revPBE gives a Co(111) slab (Fm-3m, #225) (8.0 Å film) a net moment of 1.7 μB/atom. PBE predicts that a Pb$_{2}$SSe(110) slab (P4mm, #99) (9.2 Å film) has an electron affinity of 3.7 eV. SCAN predicts that KSn₂AsBr₂(11-20) (P-6m2, hexagonal) (film thickness 8.3 Å) has an ionization energy of 4.3 eV. PET-OMAD-S (machine-learned potential) gives the (101) surface of ThCr2Si2-type BaRh2As2 (I4/mmm) (11.5 Å film) a surface energy of 0.9 J/m2.